{"formula": "tetragonal Cu₂MoTi", "sg": "P4mm", "xc": "DFT-PBE", "density of states within about 0.2 eV of the Fermi level [states/eV per atom]": 1.034, "mean Fermi velocity [10⁵ m/s]": 2.163}